{"compound": "β-Ga₂O₃", "space_group": "C2/m", "system": "Fe_Ga-Li_Ga complex, charge -2, spin 5/2, on the Ga site with 6 O at a mean 2.00 Å and the Ga site with 6 O at a mean 2.00 Å, about C1 symmetry, nucleus: Fe with 6 O at 1.86 to 2.24 Å, part of the defect and with the most spin", "method": "DD-PBE0 on HSE06 geometries", "remark": "transition-metal guests' couplings missed their lab check; the orbital term is left out, and may be large", "⁵⁷Fe isotropic HFC constant [MHz]": -21.0, "⁵⁷Fe dipolar hyperfine parameter A_dip (A∥ = A_iso + 2A_dip) [MHz]": 0.11}